Simulation summary

| formula | symmetry | functional | remark | average altermagnetic spin splitting (HSE06) [eV] |
|---|---|---|---|---|
| K₂Cu₉CdV₆O₂₆ | Pm, No. 6 | a test of r2SCAN+U's magnetic order (no splitting calculated) | not an altermagnet | 0.000 |
| cobalt gallate | Fd3̄m, No. 227 | a test of r2SCAN's magnetic order (no splitting calculated) | not an altermagnet | 0.000 |
| SrNiF₄ | Cmc2₁, No. 36 | a test of r2SCAN+U's magnetic order (no splitting calculated) | not an altermagnet | 0.000 |
| manganese orthotitanate | P4₃22, No. 95 | a test of r2SCAN+U's magnetic order (no splitting calculated) | not an altermagnet | 0.000 |
| BaSrYWO6 | P-1 | a test of r2SCAN's magnetic order (no splitting calculated) | not an altermagnet | 0.000 |